Computed values

crystal  symmetry  case  theory  remark  result
germanium (Ge)  Fd-3m  brittle cleavage along a (100) sheet of Si solutes occupying Ge lattice sites, 1.55 Si per nm² or 1 per 4 primitive cells of the plane, neutral cell, cut between atomic planes 1.42 Å apart  r2SCAN meta-GGA  -  unrelaxed E_sep (opening δ = 2.2 Å) 3.255 J m⁻²; rigid separation energy in the large-separation limit 3.554 J m⁻²
Si  P63/mmc  cleavage on the (0001) plane, hexagonal-diamond structure, cut between atomic planes 2.37 Å apart  r2SCAN meta-GGA  -  unrelaxed E_sep (opening δ = 1.4 Å) 2.593 J m⁻²; unrelaxed E_sep (opening δ = 1.9 Å) 3.006 J m⁻²; unrelaxed E_sep (opening δ = 2.6 Å) 3.200 J m⁻²; unrelaxed E_sep (opening δ = 3.6 Å) 3.256 J m⁻²; rigid separation energy in the large-separation limit 3.266 J m⁻²
zirconium (Zr)  P63/mmc  mode I cleavage on (10-11), cut between atomic planes 2.06 Å apart  r2SCAN meta-GGA  r2SCAN probably overstates the clean faces' magnetism  unrelaxed E_sep (opening δ = 1.05 Å) 1.262 J m⁻²; unrelaxed E_sep (opening δ = 1.4 Å) 1.777 J m⁻²; unrelaxed E_sep (opening δ = 1.9 Å) 2.386 J m⁻²; unrelaxed E_sep (opening δ = 2.6 Å) 2.970 J m⁻²; unrelaxed E_sep (opening δ = 3.6 Å) 3.369 J m⁻²; rigid separation energy in the large-separation limit 3.517 J m⁻²
tantalum nitride (TaN)  P-6m2  brittle cleavage along a (10-10) sheet of F solutes occupying N lattice sites, WC-type structure, 2.95 F per nm² or 1 per 4 primitive cells of the plane, neutral cell, cut between atomic planes 1.70 Å apart, with N outermost on one side and Ta on the other  r2SCAN meta-GGA  r2SCAN probably overstates the clean faces' magnetism  unrelaxed E_sep (opening δ = 2.2 Å) 4.142 J m⁻²; rigid separation energy in the large-separation limit 4.255 J m⁻²
zirconium diboride (ZrB2)  P6/mmm  mode I cleavage on (10-10), AlB2-type structure, cut between atomic planes 0.91 Å apart, with B outermost on one side and Zr on the other  r2SCAN meta-GGA  r2SCAN probably overstates the clean faces' magnetism  unrelaxed E_sep (opening δ = 0.15 Å) 0.237 J m⁻²; unrelaxed E_sep (opening δ = 0.3 Å) 0.806 J m⁻²; unrelaxed E_sep (opening δ = 0.45 Å) 1.546 J m⁻²; unrelaxed E_sep (opening δ = 0.6 Å) 2.349 J m⁻²; unrelaxed E_sep (opening δ = 0.8 Å) 3.402 J m⁻²; unrelaxed E_sep (opening δ = 1.05 Å) 4.574 J m⁻²
ruthenium aluminide (RuAl)  Pm-3m  brittle cleavage along a (110) sheet of Si solutes occupying Ru lattice sites, 1.99 Si per nm² or 1 per 4 primitive cells of the plane, neutral cell, cut between atomic planes 2.11 Å apart, with Ru and Al outermost on both sides  r2SCAN meta-GGA  r2SCAN probably overstates the clean faces' magnetism  unrelaxed E_sep (opening δ = 2.2 Å) 4.158 J m⁻²; rigid separation energy in the large-separation limit 4.515 J m⁻²
scandium (Sc)  P63/mmc  mode I cleavage on (0001), cut between atomic planes 2.59 Å apart  r2SCAN meta-GGA  a lower, probably false magnetic state was set aside  unrelaxed E_sep (opening δ = 0.15 Å) 0.037 J m⁻²; unrelaxed E_sep (opening δ = 0.3 Å) 0.128 J m⁻²; unrelaxed E_sep (opening δ = 0.45 Å) 0.247 J m⁻²; unrelaxed E_sep (opening δ = 0.6 Å) 0.385 J m⁻²; unrelaxed E_sep (opening δ = 0.8 Å) 0.599 J m⁻²; unrelaxed E_sep (opening δ = 0.95 Å) 0.770 J m⁻²
zinc selenide (ZnSe)  F-43m  mode I cleavage on (111), cut between atomic planes 2.45 Å apart, with Zn outermost on one side and Se on the other  r2SCAN meta-GGA  may depend on the slab's thickness  rigid separation energy in the large-separation limit 2.640 J m⁻²
bismuth telluride (Bi2Te3)  R-3m  mode I cleavage on (0001), tetradymite structure, cut between atomic planes 2.97 Å apart, with Te outermost on both sides  r2SCAN+rVV10  -  unrelaxed E_sep (opening δ = 0.15 Å) 0.004 J m⁻²; unrelaxed E_sep (opening δ = 0.3 Å) 0.013 J m⁻²; unrelaxed E_sep (opening δ = 0.45 Å) 0.026 J m⁻²; unrelaxed E_sep (opening δ = 0.6 Å) 0.043 J m⁻²; unrelaxed E_sep (opening δ = 0.8 Å) 0.066 J m⁻²; unrelaxed E_sep (opening δ = 0.88 Å) 0.076 J m⁻²
lithium niobate (LiNbO3)  R3c  mode I cleavage on (10-11), LiNbO3-type structure, a corrugated cut whose sides interlock by 0.60 Å, with O outermost on both sides  r2SCAN meta-GGA  this cut was chosen for its relaxed work, and a flat one may break fewer bonds  unrelaxed E_sep (opening δ = 1.05 Å) 2.284 J m⁻²; unrelaxed E_sep (opening δ = 1.4 Å) 3.024 J m⁻²; unrelaxed E_sep (opening δ = 1.9 Å) 3.757 J m⁻²; unrelaxed E_sep (opening δ = 2.6 Å) 4.290 J m⁻²; unrelaxed E_sep (opening δ = 3.6 Å) 4.556 J m⁻²
ZnS  P63mc  cleavage on the (0001) plane, wurtzite structure, cut between atomic planes 2.34 Å apart, with Zn outermost on one side and S on the other  r2SCAN meta-GGA  may depend on the slab's thickness  rigid separation energy in the large-separation limit 3.292 J m⁻²
Cu3Sn  Pmmn  mode I cleavage on (011), D0a structure, axes b < c < a, cut between atomic planes 0.61 Å apart, with Cu outermost on both sides  r2SCAN meta-GGA  -  unrelaxed E_sep (opening δ = 0.15 Å) 0.076 J m⁻²; unrelaxed E_sep (opening δ = 0.3 Å) 0.252 J m⁻²; unrelaxed E_sep (opening δ = 0.45 Å) 0.477 J m⁻²; unrelaxed E_sep (opening δ = 0.53 Å) 0.607 J m⁻²; unrelaxed E_sep (opening δ = 0.6 Å) 0.722 J m⁻²; unrelaxed E_sep (opening δ = 0.8 Å) 1.046 J m⁻²
iridium (Ir)  Fm-3m  brittle cleavage along a (111) sheet of Ge solutes occupying Ir lattice sites, 3.91 Ge per nm² or 1 per 4 primitive cells of the plane, neutral cell, cut between atomic planes 2.22 Å apart  r2SCAN meta-GGA  -  rigid separation energy in the large-separation limit 4.501 J m⁻²
Re  P63/mmc  cleavage on the (10-11) plane, cut between atomic planes 1.75 Å apart  r2SCAN meta-GGA  in r2SCAN the structure is unstable, or nearly so, even before it's strained  unrelaxed E_sep (opening δ = 1.05 Å) 4.137 J m⁻²; unrelaxed E_sep (opening δ = 1.4 Å) 5.294 J m⁻²; unrelaxed E_sep (opening δ = 1.9 Å) 6.351 J m⁻²; unrelaxed E_sep (opening δ = 2.6 Å) 7.034 J m⁻²; unrelaxed E_sep (opening δ = 3.6 Å) 7.325 J m⁻²; rigid separation energy in the large-separation limit 7.405 J m⁻²
titanium nitride (TiN)  Fm-3m  brittle cleavage along a (100) sheet of V solutes occupying Ti lattice sites, 2.79 V per nm² or 1 per 4 primitive cells of the plane, neutral cell, cut between atomic planes 2.12 Å apart, with Ti and N outermost on both sides  r2SCAN meta-GGA  -  unrelaxed E_sep (opening δ = 0.25 Å) 0.484 J m⁻²; unrelaxed E_sep (opening δ = 0.38 Å) 0.896 J m⁻²; unrelaxed E_sep (opening δ = 0.45 Å) 1.123 J m⁻²; unrelaxed E_sep (opening δ = 0.65 Å) 1.727 J m⁻²; unrelaxed E_sep (opening δ = 0.9 Å) 2.328 J m⁻²; unrelaxed E_sep (opening δ = 1.4 Å) 3.004 J m⁻²
Cu  Fm-3m  cleavage through a sheet of Ge on Cu sites in the (100) plane, 3.92 Ge per nm² or 1 per 4 primitive cells of the plane, neutral cell, cut between atomic planes 1.79 Å apart  r2SCAN meta-GGA  -  unrelaxed E_sep (opening δ = 2.2 Å) 2.780 J m⁻²; rigid separation energy in the large-separation limit 3.069 J m⁻²